DFT-HSE06 gives GeCSi6 (Cmm2) (remark: doubtful: it includes the strain energy of another functional's geometry) an E_form of 0.29 eV/atom.
DFT (LDA) gives NbHfSi4C6 (Cm) (remark: doubtful: it includes the strain energy of another functional's geometry) an E_form of 0.03 eV/atom.
RPA@r2SCAN predicts that CO2 (P42/mnm) (started as P42/mnm) has an E_form of -1.38 eV/atom.
DFT-r2SCAN predicts that Cu2Nb (Immm) has an E_form of 0.12 eV/atom.
DFT-r2SCAN gives NiV6P (P-3) an E_form of -0.42 eV/atom.
MACE-MPA-0 (machine-learned potential) predicts that AlCuZr (Imma) has an E_form of -0.42 eV/atom.
DFT-PBEsol gives NiIrCrTa (Pmmm) an E_form of -0.28 eV/atom.
DFT-r2SCAN gives SnAg2MgS4 (I222) an E_form of -0.63 eV/atom.
TM gives NiMgO2 (P4/mmm) (remark: doubtful: it includes the strain energy of another functional's geometry) an E_form of -1.84 eV/atom.
SevenNet-l3i5 (machine-learned potential) gives Ga2Rh4CrAl (P4/mmm) an E_form of -0.64 eV/atom.
HSE06+D3(BJ) gives NbHf2Te6 (P-31m) (ordered P-31m structure with 33% unlike-atom pairs) (remark: doubtful: it includes the strain energy of another functional's geometry) an E_form of -0.76 eV/atom.
DFT-PBEsol gives Cd4MgS3Se2 (R3m) an E_form of -0.72 eV/atom.
PET-MAD-S 1.6 (machine-learned potential) predicts that Ag4Be2SiGeSe8 (Amm2) has an E_form of -0.41 eV/atom.
SCAN gives Lu2Mg2O5 (P6_3/mmc) (remark: doubtful: it includes the strain energy of another functional's geometry) an E_form of -3.34 eV/atom.
BEEF-vdW gives CsRhS2 (R3m) an E_form of -0.72 eV/atom.
PET-OMAD-S (machine-learned potential) gives InAl2P2Sb (Imm2) an E_form of -0.29 eV/atom.
HSE06+D3(BJ) gives PtTaSe4 (P2/m) (remark: doubtful: it includes the strain energy of another functional's geometry) an E_form of -0.51 eV/atom.
RPA@r2SCAN predicts that SnCo2Mg (P4/mmm) (remark: doubtful: it includes the strain energy of another functional's geometry) has an E_form of 0.00 eV/atom.
MACE-MPA-0 (machine-learned potential) predicts that Sc3YBN5 (Imm2) has an E_form of -1.18 eV/atom.
SevenNet-0 (machine-learned potential) gives PuS (P6_3/mmc) (initialized in the wurtzite phase) an E_form of -1.62 eV/atom. Measurements on PuS (Fm-3m) find a formation enthalpy of -105 kcal/mol, or -2.2766 eV/atom (298 K).
DFT-r2SCAN gives ZnMg2As2 (Ibam) an E_form of -0.53 eV/atom.
DFT-HSE06 predicts that Mg3Cd5S7Te (Cm) has an E_form of -1.00 eV/atom.
vdW-DF-cx predicts that GaZn2AgO4 (Aem2) (remark: doubtful: it includes the strain energy of another functional's geometry) has an E_form of -1.34 eV/atom.
RPA@r2SCAN gives MoSe2 (P-3m1) an E_form of -0.49 eV/atom. Measurements on MoSe2 (P63/mmc) find a formation enthalpy of -234.4 kJ/mol (298 K, fluorine combustion calorimetry).
DFT-r2SCAN gives Mg2SnCdO4 (Pmm2) an E_form of -1.79 eV/atom.
BLYP gives AgBaPO4 (I-4) (remark: doubtful: it includes the strain energy of another functional's geometry) an E_form of -2.17 eV/atom.
r2SCAN+D3(BJ) predicts that Zr3Te2 (I4/mmm) has an E_form of -0.86 eV/atom.
DFT (LDA) predicts that SnInCu2 (Pmc2_1) (remark: doubtful: it includes the strain energy of another functional's geometry) has an E_form of 0.07 eV/atom.
DFT (LDA) predicts that Cd3SbCl3 (Pm) (remark: doubtful: it includes the strain energy of another functional's geometry) has an E_form of -0.69 eV/atom.
DFT-r2SCAN gives NbAuIn (P63/mmc) an E_form of -0.05 eV/atom.
LAK predicts that AlIrTcTa (P-43m) has an E_form of -0.87 eV/atom.
DFT (LDA) gives MoAu2 (Cmcm) (remark: doubtful: it includes the strain energy of another functional's geometry) an E_form of 0.25 eV/atom.